* monoclinic ordered Zr₂Te₀.₂₅Se₀.₅S₀.₂₅ in P2/m, 2 + 2 superlattice: SevenNet-0 (machine-learned potential) formation energy per atom -0.82 eV per atom
* rock-salt manganese selenide: r2SCAN (remark: not the ground state) largest on-site spin moment 4.645 Bohr magnetons
* tetragonal silver gallium sulfide: r2SCAN formation energy per atom -0.64 eV per atom [expt.: formation enthalpy = -302.8 kJ/mol (298 K, EMF)]
* tetragonal americium oxybromide in P4/nmm: PBEsol net spin moment 2.00 μ_B/atom